Mn4ZnGaC2 (P-6m2)
functional: BEEF-vdW
calculated band gap: 0.00 eV